DFT results

Q: What does GW (G₀W₀@LDA) give for half-Heusler hafnium nickel tin?
A: The calculated direct band gap is 1.628 eV.